Computed values

BaSrW2O8 (I-4)
functional: GGA-PBEsol
longitudinal wave speed cL in a polycrystal: 4.022 km s⁻¹
speed of sound (shear waves, polycrystal): 2.097 km s⁻¹
Debye temperature from elastic constants: 280.3 K

(001)-oriented NbNiSi surface (Pnma), 3.5 Å film
functional: GGA-PBEsol
workfunction: 4.19 eV

Rb4AuBr3 (Cmmm), neutral native Rb interstitial, 32-atom cell
functional: GGA-PBEsol
total magnetization of the cell: 1 μ_B
largest local spin magnetic moment μ_spin: 0.038 μ_B

CaBi2S4 (R-3m), 2D sheet, 1 layer
functional: r²SCAN
electron affinity: 4.73 eV

hexagonal AgNiO2 (P6_3/mmc), substitutional Co impurity at the Ag site, 1 in 8
functional: GGA-PBEsol
remark: doubtful
substitutional energy: -0.13 eV

Mn2Al5Ga (Pnnm)
functional: GGA-PBEsol
ΔHf: -0.21 eV per atom

CdSb2 (P-3m1), substitutional Pb impurity at the Sb site, 1 in 18
functional: r²SCAN
substitutional energy: -0.10 eV

Sc4Hf3TaN8 (R-3m)
functional: HSE
N(E) within ~0.4 eV of EF: 0.203 states/eV per atom

Y5Hf3N8 (R-3m), neutral N vacancy (next to 3 Hf and 3 Y), 32-atom cell, from the pure elements
functional: GGA-PBEsol
defect formation enthalpy ΔHf: 4.32 eV

CsLuTe2 (P6_3/mmc), substitutional Zr impurity at the Lu site, 1 in 8
functional: r²SCAN
length of lattice vector a: 4.439 Å
lattice parameter c: 17.77 Å
⟨dNN⟩ (dopant site, 6-fold coordination): 3.004 Å
ΔV_atom/V_atom: -0.985 %

Y3Sc7 (C2/m), (010) surface, 9.4 Å film
functional: GGA-PBEsol
N(E) within ~0.2 eV of EF: 2.426 states/eV per atom

(010)-oriented Rh2CuAl8 surface (C2/m), 13.6 Å film
functional: OFR2
remark: doubtful: it includes the strain energy of another functional's geometry
γ_surf: 1.11 J/m2

CrRh4 (I4/m), (110) surface, 8.4 Å film
functional: r²SCAN
remark: doubtful: a reported test of magnetic order or of stability may not show what is said of it
magnetic moment: 0.15 μ_B/atom

Sc3PdGe3 (C2/m)
functional: GGA-PBEsol
lowest optical phonon frequency at Γ (imaginary shown as negative): 71.72 1/cm

Cs2PbO2 (P-1), substitutional K impurity at the Cs site (site 3 of 4), 1 in 16
functional: HSE
length of lattice vector a: 7.861 Å
b-axis lattice constant: 8.203 Å
lattice parameter c: 10.94 Å
⟨dNN⟩ (dopant site, 5-fold coordination): 3.035 Å
ΔV_atom/V_atom: -1.271 %

Sc6IrO12 (R-3), neutral O vacancy (3-fold site), 38-atom cell
functional: GGA-PBEsol
calculated E_LUMO − E_HOMO: 0.066 eV